First-principles data

crystal; space group; case; method; remark; result; experiment
ScIn3O6; P-3m1; -; MACE-MPA-0 (machine-learned potential); -; "single-crystal elastic constant C44 61.11 GPa; Poisson's ratio from the Hill-averaged bulk and shear moduli 0.347; polycrystalline longitudinal sound velocity 6.021 km s⁻¹; polycrystalline shear wave velocity 2.911 km s⁻¹; Debye characteristic temperature from elastic data 407.2 K"; -
ScGa3B4O12; R32; -; GGA-PBE; -; E_f -2.31 eV/atom; -
delta-tungsten mononitride; P6̄m2, hexagonal; -; rev-vdW-DF2; without LO-TO splitting; highest-frequency Γ mode without LO–TO splitting 471 1/cm; -
diarsenic trioxide (As₂O₃); -; 2D slab; GGA-PBEsol; -; "unit cell dimension a 4.574 Å; b-axis lattice constant 16.31 Å; average distance from each atom to its closest neighbor 1.804 Å; thickness between the outermost atoms 2.174 Å"; -
Hf₃GeO₈; P4̄3m, cubic; under biaxial strain of -2% in the (111) plane; HSE06@PBE; -; calculated band gap Eg 6.27 eV; -
ordered CdSe₀.₅Te₀.₅; Cm, monoclinic; under biaxial strain of +2% in the (001) plane; r2SCAN meta-GGA; -; volume per atom 32.7 Å³/atom; -
ordered Si₁.₂₅Ge₁.₇₅N₄; P1, triclinic; -; r2SCAN meta-GGA; -; "unit cell dimension a 5.810 Å; b-axis lattice constant 7.995 Å; c lattice constant 8.020 Å; calculated density 4.483 g/cm³; average distance from each atom to its closest neighbor 1.756 Å"; -
TiW; Pm3̄m, cubic; -; GGA-PBEsol; -; "DOS within ~0.2 eV of EF 1.615 states/eV per atom; Fermi-surface average of vF 4.610 10⁵ m/s"; -
SrScCuS₃; Cmcm, orthorhombic; -; AM05; -; conduction-band effective mass 0.73 m₀; -
Zr₂AgNi; P4/mmm, tetragonal; -; GGA-PBEsol; -; "DOS within ~0.2 eV of EF 1.067 states/eV per atom; Fermi-surface average of vF 3.952 10⁵ m/s; GH 32.21 GPa; aggregate Young's modulus Y (VRH) 88.92 GPa; single-crystal elastic constant C11 140.7 GPa; single-crystal elastic constant C12 107.0 GPa"; -
rutile SnO2; P42/mnm; +3% biaxial strain in the (001) plane; GW (G₀W₀@PBE); -; calculated smallest direct gap 2.399 eV; unstrained SnO2 (rutile, P42/mnm): band gap = 3.62 eV (298 K)
CdPbTe₂; P3m1, trigonal; -; B3LYP; -; calculated band gap Eg 1.73 eV; -
AlB₂N₃; Cmcm, orthorhombic; -; rev-vdW-DF2; doubtful; directionally averaged hole effective mass (harmonic mean) 1.090 m₀; -
HfO2; P42/nmc; +1.5% biaxial strain in the (001) plane; PET-OMAD-S (machine-learned potential); -; lowest q = 0 optical phonon frequency ν_opt (minus sign if imaginary) 60.87 1/cm; -
Y₂In₃N₅; R3̄m, rhombohedral; -; GGA-PBEsol; -; conduction-band effective mass 0.16 m₀; -
ordered GaSb₀.₅PAs₀.₅; Imm2, orthorhombic; -; PET-OMat-S (machine-learned potential); -; volume per atom 23.7 Å³/atom; -